Q: What does HSEsol give for KBeAuS2 in Cmme?
A: The calculated band gap is 1.7 eV.

Task: estimate the PBE result for Mn2IrPt in Fm-3m.
Answer: ρ_calc 14.27 g/cm³, formation energy ΔE_cp relative to the most competing phases 206 meV/atom, cohesive energy per atom 5.36 eV/atom and DOS at E_F 0.46 per eV per atom